Simulation summary

Calculations on the (100) surface of V10Mo [C2/m] (5.3 Å film) with PBEsol+DMFT yield a largest long-lived d-shell local moment in the paramagnetic state of 0.836 μ_B, a maximum short-time (τ = 0) d-shell moment of 2.202 μ_B and a quasiparticle mass enhancement factor m*/mb of 1.592.

With PBEsol+DMFT, we obtain for Mn8Si [I4/mmm] a largest long-lived d-shell local moment in the paramagnetic state of 0.563 μ_B, a maximum short-time (τ = 0) d-shell moment of 2.092 μ_B and a quasiparticle mass enhancement factor m*/mb of 1.717.

Calculations on the neutral Cu interstitial in ZnMn2O6 [P-31m] (27-atom host supercell) with PBEsol+DMFT yield a largest long-lived d-shell local moment in the paramagnetic state of 2.635 μ_B and a maximum short-time (τ = 0) d-shell moment of 2.934 μ_B.

With PBEsol+DMFT, we obtain for a sheet of CoTeBr [Pmmn] (2 layers) a largest long-lived d-shell local moment in the paramagnetic state of 0.225 μ_B, a maximum short-time (τ = 0) d-shell moment of 1.374 μ_B and a quasiparticle mass enhancement factor m*/mb of 1.671.

Calculations on Co9LaMg2 [R-3m] with PBEsol+DMFT yield a largest long-lived d-shell local moment in the paramagnetic state of 0.826 μ_B and a maximum short-time (τ = 0) d-shell moment of 1.591 μ_B.

Calculations on Pt3Ni3Co4 [Cmmm] with PBEsol+DMFT yield a largest long-lived d-shell local moment in the paramagnetic state of 1.287 μ_B, a maximum short-time (τ = 0) d-shell moment of 1.796 μ_B and a quasiparticle mass enhancement factor m*/mb of 2.740.

Calculations on Ni8PtCo2 [C2/m] with PBEsol+DMFT yield a largest long-lived d-shell local moment in the paramagnetic state of 1.234 μ_B, a maximum short-time (τ = 0) d-shell moment of 1.745 μ_B and a quasiparticle mass enhancement factor m*/mb of 2.489.

With PBEsol+DMFT, we obtain for MgTi2CrIr2Al2 [P-4m2] a largest long-lived d-shell local moment in the paramagnetic state of 1.575 μ_B and a maximum short-time (τ = 0) d-shell moment of 2.390 μ_B.

With PBEsol+DMFT, we obtain for Pt2FeTi [P4/mmm] a largest long-lived d-shell local moment in the paramagnetic state of 1.821 μ_B and a maximum short-time (τ = 0) d-shell moment of 2.367 μ_B.

With PBEsol+DMFT, we obtain for a thin (001)-oriented layer of Al8Rh2Fe (roughly 11 angstroms thick, using the ordered phase's crystallographic axes, outermost aluminum atoms replaced by gallium) a largest long-lived d-shell local moment in the paramagnetic state of 0.609 μ_B, a maximum short-time (τ = 0) d-shell moment of 1.810 μ_B and a quasiparticle mass enhancement factor m*/mb of 1.452.

Calculations on the (0001) surface plane of Pt3Mn [P63/mmc] (film thickness 4.5 Å) with PBEsol+DMFT yield a largest long-lived d-shell local moment in the paramagnetic state of 4.103 μ_B and a maximum short-time (τ = 0) d-shell moment of 4.185 μ_B.

With PBEsol+DMFT, we obtain for HgCuO2 [C2/m] a largest long-lived d-shell local moment in the paramagnetic state of 0.811 μ_B and a maximum short-time (τ = 0) d-shell moment of 0.929 μ_B.

With PBEsol+DMFT, we obtain for the (1 0 1) surface plane of Sn2Co2Ca [I4/mmm] (film thickness 3.9 Å) a largest long-lived d-shell local moment in the paramagnetic state of 0.683 μ_B, a maximum short-time (τ = 0) d-shell moment of 1.525 μ_B and a quasiparticle mass enhancement factor m*/mb of 2.196.

Calculations on Ag-site Ni in silver aluminium oxide (AgAlO2) [P63/mmc] (1 out of 8) with PBEsol+DMFT yield a largest long-lived d-shell local moment in the paramagnetic state of 0.976 μ_B and a maximum short-time (τ = 0) d-shell moment of 1.073 μ_B.

Calculations on VTa17N18 [R3m] with PBEsol+DMFT yield a largest long-lived d-shell local moment in the paramagnetic state of 0.000 μ_B and a maximum short-time (τ = 0) d-shell moment of 1.648 μ_B.

With PBEsol+DMFT, we obtain for Fe4HfGe2 [P42/mnm] a largest long-lived d-shell local moment in the paramagnetic state of 1.240 μ_B, a maximum short-time (τ = 0) d-shell moment of 2.108 μ_B and a quasiparticle mass enhancement factor m*/mb of 2.889.

Calculations on the (110) surface of Mg2Nb2O7 [C2/m] (5.2 Å film) with PBEsol+DMFT yield a largest long-lived d-shell local moment in the paramagnetic state of 0.000 μ_B and a maximum short-time (τ = 0) d-shell moment of 1.384 μ_B.

With PBEsol+DMFT, we obtain for a neutral missing O atom (site 4 of 4) in CuMg2As2O8 [P-1] (26-atom host supercell) a largest long-lived d-shell local moment in the paramagnetic state of 0.857 μ_B and a maximum short-time (τ = 0) d-shell moment of 0.939 μ_B.

With PBEsol+DMFT, we obtain for the (1 0 0) surface plane of iron difluoride (FeF2) [C2/m] (film thickness 7.7 Å) (remark: not the ground state) a largest long-lived d-shell local moment in the paramagnetic state of 3.921 μ_B and a maximum short-time (τ = 0) d-shell moment of 3.932 μ_B.

Calculations on the (1 1 0) surface plane of half-Heusler PdZrGe [F-43m] (film thickness 4.3 Å) with PBEsol+DMFT yield a largest long-lived d-shell local moment in the paramagnetic state of 0.000 μ_B and a maximum short-time (τ = 0) d-shell moment of 0.802 μ_B.

Calculations on a neutral Cr-on-Nb antisite defect in NbCrCN [P4/mmm] (32-atom host supercell) with PBEsol+DMFT yield a largest long-lived d-shell local moment in the paramagnetic state of 2.447 μ_B and a maximum short-time (τ = 0) d-shell moment of 2.862 μ_B.

Calculations on karelianite (divanadium trioxide) with PBEsol+DMFT yield a largest long-lived d-shell local moment in the paramagnetic state of 1.629 μ_B and a maximum short-time (τ = 0) d-shell moment of 2.062 μ_B.

With PBEsol+DMFT, we obtain for Ir2Fe2O7 [Fd-3m] (remark: not the ground state) a largest long-lived d-shell local moment in the paramagnetic state of 4.756 μ_B and a maximum short-time (τ = 0) d-shell moment of 4.783 μ_B.

With PBEsol+DMFT, we obtain for BiMnO3 [Pnma] a largest long-lived d-shell local moment in the paramagnetic state of 3.882 μ_B and a maximum short-time (τ = 0) d-shell moment of 4.005 μ_B.

Calculations on the (100) surface of NiAuSn2 [Pmmn] (3.8 Å film) with PBEsol+DMFT yield a largest long-lived d-shell local moment in the paramagnetic state of 0.080 μ_B, a maximum short-time (τ = 0) d-shell moment of 0.966 μ_B and a quasiparticle mass enhancement factor m*/mb of 1.200.

Calculations on Al4Mn2Sc [I4/mmm] with PBEsol+DMFT yield a largest long-lived d-shell local moment in the paramagnetic state of 1.608 μ_B, a maximum short-time (τ = 0) d-shell moment of 2.475 μ_B and a quasiparticle mass enhancement factor m*/mb of 2.900.

With PBEsol+DMFT, we obtain for infinite-layer CuCaO2 a largest long-lived d-shell local moment in the paramagnetic state of 0.221 μ_B and a maximum short-time (τ = 0) d-shell moment of 0.789 μ_B.

With PBEsol+DMFT, we obtain for a neutral Mn interstitial in Mg14MnBi [P-6m2] (32-atom cell) a largest long-lived d-shell local moment in the paramagnetic state of 3.354 μ_B and a maximum short-time (τ = 0) d-shell moment of 3.497 μ_B.

With PBEsol+DMFT, we obtain for nickel monosilicide (NiSi) [Pmmn] a largest long-lived d-shell local moment in the paramagnetic state of 0.010 μ_B and a maximum short-time (τ = 0) d-shell moment of 0.968 μ_B.

With PBEsol+DMFT, we obtain for Ti2Te [I4/mmm] a largest long-lived d-shell local moment in the paramagnetic state of 0.160 μ_B, a maximum short-time (τ = 0) d-shell moment of 1.693 μ_B and a quasiparticle mass enhancement factor m*/mb of 1.236.

Calculations on a neutral missing Fe atom (next to 4 Fe and 6 Ga) in Ga7Fe5Sc [Cm] (26-atom host supercell) with PBEsol+DMFT yield a largest long-lived d-shell local moment in the paramagnetic state of 1.815 μ_B and a maximum short-time (τ = 0) d-shell moment of 2.323 μ_B.

Calculations on Mn3N2 [P4/mmm] with PBEsol+DMFT yield a largest long-lived d-shell local moment in the paramagnetic state of 4.196 μ_B and a maximum short-time (τ = 0) d-shell moment of 4.300 μ_B.